ordered Mg0.25Zn0.75Se (P-43m, cubic), point defect Cr_{Zn}, alloy with an ordered atomic arrangement by r²SCAN -> QTAIM charge of the Cr atom with the defect in the +2 charge state 1.29 e, QTAIM charge of the Cr atom with the defect in the +1 charge state 1.26 e, QTAIM charge of the Cr atom with the defect in the 0 charge state 1.12 e, QTAIM charge of the Cr atom with the defect in the -1 charge state 0.80 e